First-principles data

crystal  space group  method  remark  result
In₂GaPSb₂  No. 156  PBEsol0  doubtful: the k-mesh, or the interpolation on it, may be too coarse  calculated smallest direct gap 0.440 eV
In₄O₅Te  No. 12  DFT-r2SCAN  -  calculated band gap 0.00 eV